Calculated properties

formula, system, method, remark, E − E_polar [meV per 8-atom cell]
"2D NbOBr2 (monolayer, NbOI2 prototype)", "at +4% strain along the halogen-bridged axis with the other axis held, in a form with no polar shift, on the polar form's lattice", r2SCAN+rVV10, not checked against measurements, 25.34
"2D NbOCl2 (monolayer, NbOI2 prototype)", "at +1% biaxial strain, in a form with the cell's two metals shifted opposite ways, on the polar form's lattice", r2SCAN+rVV10, not checked against measurements, 11.78